DFT results

Task: estimate the PBEsol+D3(BJ) result for Au3In3S3Te2Se (Cm) (remark: doubtful: it includes the strain energy of another functional's geometry).
Answer: energy relative to the composition-weighted average of AuInSTe and AuInSSe in their R3m forms 2.618 meV/atom